Computed values

| compound | space group | case | theory | remark | isotropic ⁹¹Zr hyperfine coupling a [MHz] |
|---|---|---|---|---|---|
| monoclinic zirconium oxide | - | complex formed by Si substituting for Zr and N substituting for O, charge 0, spin 1/2, on the O site with 4 Zr at a mean 2.21 Å, about C1 symmetry, nucleus: Zr with 6 O at 2.00 to 2.27 Å and 1 N at 2.86 Å, 2.86 Å from the atom with the most spin | r2SCAN on HSE06 geometries | this charge is never the stable one; the isotropic part is numerically unsure by about 3 MHz; the isotropic part lacks core polarization; in a test radical the isotropic part was over 25% off the all-electron value | -0.21 |
| hafnium zirconate | Pc | complex formed by an O vacancy and W substituting for Hf, polar orthorhombic phase, Hf and Zr in alternate (001) planes, charge -1, spin 1/2, on the O site with 1 Hf and 2 Zr at a mean 2.11 Å, about C1 symmetry, nucleus: Zr with 6 O at 2.15 to 2.40 Å and 1 W at 2.81 Å, 2.81 Å from the atom with the most spin | HSE06 | hardly checked against measurements for such a metal; this charge is never the stable one; the ground state is unsure; the isotropic part is numerically unsure by about 3 MHz; the isotropic part lacks core polarization | 20.0 |